{"formula": "oxygen vacancy in TiN(001)/m-HfO2(010)/TiN(001) stack with oxygen content raised by 3.7 atoms per nm²", "case": "within the monoclinic HfO2 layer, d = 4.7 Å from the electrode's outermost plane, interface 2, 3 Hf neighbours, 9.4×10¹³ cm^-2", "xc": "HSE06", "remark": "one site in one model; only metastable here; includes a wider rearrangement of the stack; not checked against measurements", "formation energy with the electron reservoir at the electrode Fermi level and O2 molecules as the atomic reservoir [eV]": 6.33, "scavenging energy to move this site's O into the electrode (negative if favourable), on an inner site of the electrode's N, which is pushed towards the interface or into it [eV]": 7.35, "energy change on transferring O from this site to a pre-existing N vacancy in the gate metal (negative if favorable) [eV]": 2.52, "E(O moved to nearer interface) − E(O at this site) [eV]": 4.09}